First-principles data

Q: What does HSE06@PBE give for Ga2B3N3P2 (Cm) (at 5 GPa)?
A: The calculated band gap is 1.91 eV.

Task: estimate the HSE result for Sn3CdO4 (P4mm) (on the lattice of Sn3ZnO4).
Answer: calculated band gap 0.80 eV

Task: estimate the r²SCAN result for a sheet of BiSbTe3.
Answer: calculated band gap 1.01 eV

Q: What does GGA-PBEsol give for HfSn3O8 (C2/m)?
A: The calculated band gap is 1.64 eV.